DFT results

crystal; space group; theory; volume [Å³ per atom]
Ag₂HgGeTe₂Se₂; C2, monoclinic; DFT (PBEsol); 28.3